Within PET-MAD-S 1.6 (machine-learned potential), orthorhombic Ga₃AlN₂As₂ (Cmm2) is found to have a ΔEf of -0.3 eV atom⁻¹.

Within r2SCAN+D3(BJ), orthorhombic indium monoarsenide (Immm) is found to have a density of states within about 0.4 eV of the Fermi energy of 0.502 states/eV per atom.